1. corundum-type Mg4Ta2O9 [P-3c1]: DFT (r2SCAN) density ρ 6.20 g/cm^3, energy relative to competing phases -24 meV per atom, crystal binding energy relative to isolated atoms 6.32 eV per atom
2. MgAl8 [I4/mmm]: r2SCAN+rVV10 density ρ 2.69 g/cm^3, energy relative to competing phases 22 meV per atom, crystal binding energy relative to isolated atoms 3.51 eV per atom, DOS at the Fermi level 0.35 per eV per atom
3. MgO [F-43m]: r2SCAN+rVV10 density ρ 2.83 g/cm^3, energy relative to competing phases 171 meV per atom, crystal binding energy relative to isolated atoms 5.19 eV per atom [experiment: MgO (Fm-3m): cohesive energy 1000 kJ/mol (not a direct heat of vaporisation); MgO (periclase, Fm-3m): density 3.56 g/cm³]
4. Gd2W2O9 [P2_1/c]: DFT (r2SCAN) density ρ 8.51 g/cm^3, energy relative to competing phases -3 meV per atom, crystal binding energy relative to isolated atoms 6.79 eV per atom
5. Hf6CN2 [P-31m]: DFT-PBEsol density ρ 13.26 g/cm^3, energy relative to competing phases 27 meV per atom, DOS at the Fermi level 0.99 per eV per atom
6. CaRhBi2 [P4/nmm]: DFT (LDA) density ρ 9.78 g/cm^3, energy relative to competing phases 16 meV per atom, DOS at the Fermi level 0.66 per eV per atom
7. Sr16Zn16BBi32 [P4/mmm], ISPIN = 1: r2SCAN+rVV10 density ρ 8.06 g/cm^3, crystal binding energy relative to isolated atoms 2.73 eV per atom, DOS at the Fermi level 0.179 per eV per atom
8. MgZr3N4 [I4/mmm]: DFT (r2SCAN) density ρ 6.30 g/cm^3, energy relative to competing phases 14 meV per atom, crystal binding energy relative to isolated atoms 6.54 eV per atom, DOS at the Fermi level 0.22 per eV per atom
9. Pd2Cu5Al [P4/mmm]: DFT (r2SCAN) density ρ 9.22 g/cm^3, energy relative to competing phases 36 meV per atom, crystal binding energy relative to isolated atoms 4.19 eV per atom, DOS at the Fermi level 0.31 per eV per atom
10. Ba5BeIr4O18 [P1]: DFT (r2SCAN) density ρ 6.78 g/cm^3, crystal binding energy relative to isolated atoms 5.12 eV per atom
11. BiSc2O2 [I4/mmm]: DFT (r2SCAN) density ρ 6.42 g/cm^3, energy relative to competing phases 22 meV per atom, crystal binding energy relative to isolated atoms 5.98 eV per atom, DOS at the Fermi level 0.11 per eV per atom
12. YMg16Al12 [I-43m]: DFT (r2SCAN) density ρ 2.33 g/cm^3, energy relative to competing phases 6 meV per atom, crystal binding energy relative to isolated atoms 2.65 eV per atom, DOS at the Fermi level 0.39 per eV per atom